First-principles data

[DFT (r2SCAN)] IrPO4 (Cmcm), (110) surface: surface energy = 1.70 J/m2
[DFT (r2SCAN)] CuScS2 (C2/m), (100) face: surface energy = 0.43 J/m2